[HISS] single F-for-O substitution in an amorphous oxide with cation composition In:Ga:Zn = 3:1:1, at an O site originally bonded to Zn at 1.96 Å, Zn at 2.06 Å, In at 2.08 Å, Zn at 2.14 Å (remark: a learned potential made the glass; not checked against measurements; one site in one model): reaction energy of filling the O vacancy (negative if favourable) (from ½F2, charge 0 when empty and +1 when filled, Fermi level at the conduction band minimum) = -4.61 eV, reaction energy of filling the O vacancy (negative if favourable) (from ½F2, charge +2 when empty and +1 when filled, Fermi level at the conduction band minimum) = -4.98 eV
[transition-state theory on rev-vdW-DF2//r2SCAN+rVV10] bare Co(0001), reaction Ru(tmm)(CO)3 → Ru(tmm)(CO)2* + CO* (Ru(tmm)(CO)3 = tricarbonyl(trimethylenemethane)ruthenium) at a full inhibitor layer of acetic acid (bound by AcOH → C2H3O2* + ½ H2; 6.8 per nm²), 1.47 nm² cell, gas at 10 Pa (remark: not checked against measurements; a structure isn't fully relaxed; a surface atom is drawn up, over an unknown barrier; from a constrained structure, not a true saddle; the final products' energy is unknown; the inhibitors move aside, over an unknown barrier; with estimated vibrations): log10 of the net rate per site in s⁻¹, ignoring competing reactions (150 °C) = -37.1, log10 of the net rate per site in s⁻¹, ignoring competing reactions (250 °C) = -30.2, log10 of the net rate per site in s⁻¹, ignoring competing reactions (350 °C) = -25.6
[ωB97X-D3(BJ)] gaseous GaH2F, name: fluorodihydridogallium: Ga-H distance (center to ligand) = 1.552 Å, Ga-F distance = 1.763 Å, F-Ga-H angle = 114 degrees, H-Ga-H angle = 132 degrees
[DD-RSH-CAM] CuAu-I Ga₀.₅Al₀.₅As, Zr_Ga, an ordered alloy (remark: this method missed its lab check): highest stable charge = 1 e
[r2SCAN meta-GGA] GeP₃ [R3̄m, rhombohedral], r2SCAN structure: mean Fermi velocity = 8.53 ×10⁵ m/s
[a mean-field microkinetic model on r2SCAN+rVV10//rev-vdW-DF2 (worse than guessing on published processes)] thermal ALD of TiSi2 on Si-terminated C54-TiSi2(111) from Ti(CH3)2Cp2, then SiH2Cl2, doses: 10 Pa for 2 s then 100 Pa for 10 s, with 5 s purges (remark: this model missed its lab check; the model has no sink for the precursor's carbon, so any that stays limits growth; saturation is unsure, as dense layers rebuild the surface; no growth of TiSi2, with solid SiC favoured; that may be false, as this functional puts deposition too far uphill): net Si growth per cycle (100 °C) = 0.00 atoms/nm², net Ti growth per cycle (100 °C) = 0.00 atoms/nm², net Si growth per cycle (200 °C) = 0.00 atoms/nm², net Ti growth per cycle (200 °C) = 0.00 atoms/nm², net Si growth per cycle (300 °C) = 0.00 atoms/nm², net Ti growth per cycle (300 °C) = 0.00 atoms/nm²
[HSE06 hybrid DFT] β-Si₃N₄ [P6₃/m, hexagonal], Pt_Si, in its lowest form at each charge (remark: the supercell may bias an open shell's anisotropy; not checked against measurements): change in formation energy at a hydrostatic volume change of -1.5% (charge +1, Fermi level at the valence band top) = 135 meV, change in formation energy at a hydrostatic volume change of +1.5% (charge +1, Fermi level at the valence band top) = -139 meV, change in formation energy at -2% biaxial strain in the (001) plane (charge +1, Fermi level at the valence band top) = 251 meV, change in formation energy at +2% biaxial strain in the (001) plane (charge +1, Fermi level at the valence band top) = -331 meV, change in formation energy at -1% strain under uniaxial stress along [100] in the most favourable orientation (charge +1, Fermi level at the valence band top) = -48 meV, change in formation energy at +1% strain under uniaxial stress along [100] in the most favourable orientation (charge +1, Fermi level at the valence band top) = -167 meV
[BEEF-vdW + harmonic transition-state theory on rescaled rev-vdW-DF2 geometries and vibrations] outward diffusion of B at the Al-terminated Al3Ta(110) surface, 1.4 B atoms/nm², from its most stable site up to 2.15 Å deep to that on the surface (remark: not checked against measurements; a lower route may have been missed; the saddle leads to a state with a displaced host atom): log10 of the rate constant in s⁻¹ (200 °C) = 0.4, log10 of the rate constant in s⁻¹ (300 °C) = 2.6, log10 of the rate constant in s⁻¹ (400 °C) = 4.2
[HSE06 (relaxed in HSE06)] O vacancy in amorphous In–Ga–Zn–O with a cation ratio In:Ga:Zn of 10:1:1, 177-atom sample no. 7 (remark: a learned potential made the glass; not checked against measurements; the highest saddle's energy is only estimated; corrected for the glass's own relaxation): long-range migration barrier from the deepest site (charge +2) = 1.14 eV
[PBE0-D3(BJ)] gas-phase reaction ReCp(CO)2(N2) → ReCp(CO)(N2) + CO: Re-C distance to the leaving ligand in the reactant = 1.904 Å, total Wiberg-Mayer bond order to the leaving ligand = 1.18, relaxed force constant of the bond that breaks = 392 N/m, Bader charge on the leaving ligand in the reactant = -0.33 e, electronic dissociation energy to unrelaxed fragments = 332 kJ/mol
[HSE06 ΔSCF] SiO2 on Si0.75Ge0.25(001) strained to Si, O atom (bonded to 2 Si at 1.59 to 1.74 Å with an angle of 125°; 3.4 Å from the defect's centre; 1.4 Å into the amorphous SiO2 from the interface) at an O vacancy with added F (charge -1; 3.8 Å into the amorphous SiO2 from the interface) in a stack (remark: atoms' shifts narrowly missed their lab check; one small model of the interface; the alloy is an ordered stand-in): core-level O 1s binding-energy shift (relative to the mean line inside the amorphous SiO2 without the defect) = -2.09 eV
[PW6B95-D3(BJ)//ωB97X-D3(BJ)] gas-phase protolysis NiCp2 + N2H4 → Ni(NH2NH)Cp + CpH (remark: the same calculation in ωB97M-V missed its lab check on activation energies): activation enthalpy at 298 K (from separated reactants, singlet path) = 133.4 kJ/mol
[r2SCAN-D4//ωB97X-D3(BJ)] gas-phase dissociation ScCl3(OMe2) → ScCl3 + Me2O (remark: not checked against measurements): bond dissociation energy at 0 K = 1.47 eV
[rev-vdW-DF2] ligand dissociation step Ru(hfac)(CO)₂(a) → Ru(CO)₂(a) + hfac(a) at the (0001) face of Ru, hfac: hexafluoroacetylacetonate (remark: this method puts whole depositions too far uphill): reaction energy (each species adsorbed separately) = -0.01 eV
[scalar-relativistic r2SCAN] two-atom system of uncharged Ga and Zr in free space, lowest electronic state found, classical scattering by the repulsive part of the potential, by centre-of-mass energy (remark: not checked against measurements): momentum-transfer cross section (at 100 eV) = 4.26 Å², momentum-transfer cross section (at 300 eV) = 2.61 Å², momentum-transfer cross section (at 1000 eV) = 1.42 Å², momentum-transfer cross section (at 3000 eV) = 0.760 Å²
[r2SCAN on r2SCAN+rVV10 geometries] hydroxyl-terminated beta-Ga₂O₃ (010) surface carrying 5.8 OH/nm² at terminal sites and 5.8 OH/nm² at bridging sites, adsorbed product of the step OH* + EtSH → SEt* + H2O, coverage 0.73 per nm² (remark: the product may have lower forms): shift of the vacuum level by the adsorbate (relative to the adsorbate-free surface) = -0.02 eV
[ωB97X-D3(BJ)] gaseous GeFCl2, name: dichlorofluorogermyl radical: Hirshfeld charge on the Ge atom = 0.46 e, Hirshfeld charge on the F atom = -0.22 e, Hirshfeld charge on each Cl atom = -0.12 e, Hirshfeld spin population on the Ge atom = 0.61, Hirshfeld spin population on the F atom = 0.08, Hirshfeld spin population on each Cl atom = 0.15
[transition-state theory on rev-vdW-DF2//r2SCAN+rVV10] monoclinic ZrO₂(1̄11), hydroxylated (4.5 bridging OH per nm²), reaction MoCl5 → MoCl4* + Cl* at a full inhibitor layer of (dimethylamino)trimethylsilane (bound by SiMe3(NMe2) + H* → SiC3H9* + C2H7N; 3.0 per nm²), 1.33 nm² cell, gas at 10 Pa (remark: not checked against measurements; from a constrained structure, not a true saddle; the top may be a constrained point on the way into the layer; with estimated vibrations): log10 of the rate constant of the reaction from the adsorbed state in s⁻¹ (400 °C) = 2.7
[ωB97M-V/SMD//B3LYP-D4 with no outer waters] aqueous-phase association [MoO₂(OH)₂(H₂O)] + H₃PO₄ ⇌ [MoO₂(H₂PO₄)(OH)(H₂O)₂], ligand, in any protonation state: phosphate (remark: not checked against measurements, and ωB97M-V/SMD's mean absolute error on binding constants is 8.1 log units): log10 of the equilibrium constant at 25 °C = 1.3, standard Gibbs energy of reaction at 25 °C = -7.4 kJ/mol
[PBEsol ΔSCF on r2SCAN+rVV10 geometries] bare Rh(111), C atom (bonded to 3 H and Si; one of 3 alike) of intact adsorbed SiMe3(NMe2), coverage 1.01 per nm² (remark: its lab check passed, but had no case like this): core-level C 1s binding energy (from the Fermi level, calibrated to one measured line) = 283.89 eV
[r2SCAN-D4//ωB97X-D3(BJ)] gas-phase ion-pair formation e⁻ + AlH(OSiMe3) → Al(OSiMe3)⁺ + H⁻ + e⁻ (remark: not checked against measurements): thermochemical threshold energy at 0 K = 9.28 eV
[HSE06-D3//r2SCAN+rVV10] AlMe2Cl adsorbed on bare α-quartz SiO2(0001), closed by siloxane bridges, coverage 0.70 per nm², intact (remark: not checked against measurements; counts from the monomer, though the vapour can be largely dimers): adsorption energy (negative if bound) = -0.67 eV
[r2SCAN+rVV10] Zn and Ta co-doped wurtzite AlN (16.7% and 8.33% of cation sites, respectively), stress-free, one quasi-random Al36Zn8Ta4N48 cell: longitudinal sound speed along c at open circuit = 8.73 km/s
[r2SCAN-D4/SMD//B3LYP-D4 with 12 explicit outer waters] aqueous equilibrium [MoO2(HPO4)(OH)(H2O)2]⁻ ⇌ [MoO2(PO4)(OH)(H2O)]²⁻ + H2O + H⁺, ligand, in any protonation state: phosphate (remark: the same calculation in ωB97M-V/SMD missed its lab check; the method's mean absolute error on like measurements is 2.6 log units): pKa at 25 °C = 5.0
[ωB97M-V/C-PCM//B3LYP-D4] peracetic acid oxidation of the Ge–Ge bond of the Ge model cluster GeHF₂–GeH₃ in water, 3 further explicit waters, etchant at 1 mol/L, multistep oxidation (remark: this method missed its lab check; ωB97M-V's barriers for Ge and SiGe are far above those from measured etch rates): Gibbs energy barrier at 25 °C (largest rise from the reactants or any minimum reached first) = 126.8 kJ/mol, log10 of the Eyring rate per bond in s⁻¹ (25 °C, 1 mol/L of etchant) = -9.4
[HSEsol] InGaZnO4 [P2/m], Si on Ga's site next to Zn on Ga's site, with its cations ordered, in its lowest form at each charge (remark: the supercell may bias an open shell's anisotropy; not checked against measurements): slope of the formation energy with tensile biaxial strain in the (001) plane (charge +1, Fermi level at the valence band top) = 114 meV/%, slope of the formation energy with tensile strain under uniaxial stress along [100] (charge +1, Fermi level at the valence band top) = 40 meV/%
[ωB97M-V//ωB97X-D3(BJ)] the gas-phase dissociation ClNO⁻ (in loosely held pieces) → NO⁻ + Cl (remark: not checked against measurements): dissociation energy at 0 K = 3.66 eV
[binary-encounter-Bethe (BEB) theory on Hartree-Fock orbitals with an ωB97M-V threshold] gaseous MoO2(NEtMe), name: (ethylmethylamido)dioxomolybdenum (remark: not checked against measurements; Hartree-Fock's electronic state may differ from DFT's): peak total electron-impact ionization cross section = 16.0 Å², electron energy at the peak of the ionization cross section = 85 eV
[r2SCAN+rVV10//rev-vdW-DF2] CNH* → NH* + C* on Si-terminated PtSi(011) (b < a < c setting) (remark: the same calculation in rev-vdW-DF2 missed its lab check; the surface itself rearranges): activation barrier from the adsorbed reactant = 2.35 eV
[r2SCAN+rVV10] 6.25 cat% La-doped polar orthorhombic HfO₂ (Pca21) with charge-compensating vacancies on 1.56% of the oxygen sites and dopants sequentially filling neighboring cation layers perpendicular to the c axis, stress-free, Hf30La2O63 cell, uniform polarization reversal with oxygen crossing the cation planes, through Pbcm: volume per cation site (at the transition state) = 33.09 Å³, computed band gap (at the transition state) = 3.73 eV
[HISS + one-dimensional multiphonon theory with HSE06 coupling] zinc-blende Si₀.₅Ge₀.₅, v_Ge, an ordered alloy, net spin 0 μB at charge 0 and 1 μB at charge -1 (remark: the same atoms are lower as another defect; a lower electronic state was found; the spin is unsure; from an extrapolated curve; such values missed their lab check badly, and real capture can be far faster): direct multiphonon capture cross-section at 300 K (electron capture at charge 0) = 7.6e-19 cm²
[r2SCAN+rVV10] polar orthorhombic (Pca21) Hf0.5Zr0.5O2 with La on 6.25% of the cation sites and compensating vacancies on 1.56% of the O sites, stress-free, one quasi-random Hf15Zr15La2O63 cell, uniform polarization reversal through the tetragonal structure (remark: this method missed its lab check; the tetragonal structure is distorted; real films switch at far lower fields): intrinsic coercive field from the path's steepest slope (forward) = 18.6 MV/cm, intrinsic coercive field from the path's steepest slope (backward) = 7.2 MV/cm